Calculated properties

a single Hf adatom on Ir(111)
functional: r2SCAN+rVV10
nearest-neighbour distance to Ir at the preferred adsorption site: 2.48 Å
adatom z coordinate at its ground-state site, with the clean surface's topmost atom at z = 0: 1.92 Å
Bader partial charge at the energetically preferred site: 1.47 e
Hirshfeld spin moment (absolute value) of the adsorbed atom at its global-minimum adsorption site: 0.00 μB
E_hcp − E_fcc: -0.268 eV